DFT results

- gas-phase reaction LaCp2(SiMe3) → LaCp2 + SiMe3: ωB97M-V//PBE0-D3(BJ) (remark: not checked against measurements) ΔG_rxn at 700 K and 1 bar 100 kJ/mol
- gas-phase reaction W(CO)5(CNMe) → W(CO)4(CNMe) + CO, CNMe: methyl isocyanide: ωB97M-V//PBE0-D3(BJ) (remark: this method missed its lab check) ΔG_rxn at 700 K and 1 bar 63 kJ/mol